Compound  Space group  System  Functional  Remark  Result
rutile (TiO2)  -  Mo replacing Ti  DD-RSH-CAM  less sure for a partly filled d or f shell  (2+/1+) charge transition level above the VBM 2.32 eV; (2+/1+) charge transition level below the CBM 1.76 eV; (1+/0) charge transition level above the VBM 2.69 eV; (1+/0) charge transition level below the CBM 1.38 eV; (0/1−) charge transition level above the VBM 3.00 eV; (0/1−) charge transition level below the CBM 1.08 eV
the L12 Al3Sc(111) / 8.1 C atoms per nm² / L12 Al3Sc(111) junction  -  listed from the bottom up, close-packed rows parallel, the two leads aligned  r²SCAN  an idealized interface; a lower structure may exist  mean Bader charge of the interlayer's C atoms -3.11 e; minimum C-Al distance 1.99 Å; minimum C-Sc distance 2.19 Å
loss of one N(CH3)2 ligand from Al(N(CH3)2)3F* to form Al(N(CH3)2)2F* + N(CH3)2* on the aluminum/iridium-terminated IrAl(110) facet  -  -  harmonic transition-state theory on rev-vdW-DF2  this method missed its lab check on barriers  log10 of the forward rate constant in s⁻¹ at 200 °C 9.1; log10 of the forward rate constant in s⁻¹ at 300 °C 9.8; log10 of the forward rate constant in s⁻¹ at 400 °C 10.2; lg(k_rev/s⁻¹) at 300 °C, site-normalised, unit coverages 4.0
tetragonal Hf2Si  I4/mcm, #140  missing Si atom  r2SCAN + transition-state theory with r2SCAN vibrations  this method missed its lab check on diffusion in compounds; a lower path may exist  log₁₀(Dd / cm² s⁻¹) of the defect itself at 300 °C, perpendicular to the c axis -55.5
formation of cyclo[C(CH2CH3)(O)CCCHCH]* and H* from cyclo[C(CH2CH3)(O)CCHCHCH]* on the Ru(10-15) facet  -  -  optB88-vdW//rev-vdW-DF2  the same calculation in rev-vdW-DF2 missed its lab check  activation energy (Ea) relative to the adsorbed reactant state 0.55 eV
hcp Ru(0001) / 4 atomic planes of bcc Mo(110) / hcp Ru(0001) junction  -  listed from the bottom up, matched at 15:14:15 surface cells, strained by up to 1.8%, each crystal's close-packed rows turned from the last one's by 11° then 11°  PBEsol + Landauer transport  the same calculation in r2SCAN missed its lab check on sharp joins of pure metals; an idealized interface  resistance-area product 1.33 fΩ m²; average electron reflection coefficient 68.7 %; area-normalised Landauer conductance, G/A 0.5182 ×10¹⁵ S/m²
2×1-reconstructed Si(100) slab with both atoms of every dimer singly H-terminated  -  Cl atom (bonded to Ta; Cl-Ta 2.32 Å; one of 4 alike) of intact adsorbed TaCl5, coverage 0.85 per nm²  PBEsol ΔSCF on r2SCAN+rVV10 geometries  not checked against measurements  Cl 2p3/2 binding energy shift vs. Ta-bonded Cl in gaseous TaCl5 (Cl–Ta bond length 2.27 Å) -2.43 eV
amorphous In-Ga-Zn oxide (In:Ga:Zn = 4:2:3)  -  O atom (neighbours Zn at 1.87 Å (which has 3 O), In at 2.08 Å (4 O), In at 2.17 Å (6 O); 2.66 Å from the defect) at an O vacancy (charge +1; the missing O was bonded to 2 In and 2 Zn; nearest metals In at 1.9 Å, Zn at 2.2 Å, In at 2.3 Å, Zn at 2.6 Å and In at 3.4 Å)  r²SCAN  a learned potential made the glass; this form is never the stable one in HSE06  s contribution to the local spin moment in the PAW sphere 0.005 electrons; α minus β p-electron population in the atom's PAW sphere 0.058 electrons